Compound; Space group; Case; Theory; Remark; Isotropic component of the aluminum-27 hyperfine interaction [MHz]; Axial part b of the aluminum-27 hyperfine interaction (A∥ = A_iso + 2b) [MHz]
wurtzite AlN; P63mc; Mg on Al's site next to Sc on Al's site, charge 0, spin 1/2, about Cs symmetry, nucleus: Al with 4 N at 1.87 to 1.90 Å, 1.9 Å from the atom with the most spin; HSE06 hybrid DFT; the isotropic part lacks core polarization; -24.4; 0.83
α-aluminum(III) oxide; -; carbon dopant on an aluminum site paired with a carbon dopant on an oxygen site, charge 0, spin 1/2, about C1 symmetry, nucleus: Al with 5 O at 1.83 to 1.98 Å and 1 C at 2.23 Å, 2.23 Å from the atom with the most spin; DD-PBE0 on HSE06 geometries; the isotropic part lacks core polarization; 20.2; 4.82